Simulation summary

## H diffusion along the coincidence interface of Ir(111) with Ti-terminated TiN(111), matched at 16:13 surface cells, rotated by 13.9°, TiN strained by 0.8% and 0.8%
GGA-PBEsol results
remark: the same calculation in r2SCAN missed its lab check; an idealized interface
relative stability of substitutional H (energy above the lowest-energy H state there): 1.10 eV
interstitial H energy relative to the most stable H site there: 0.00 eV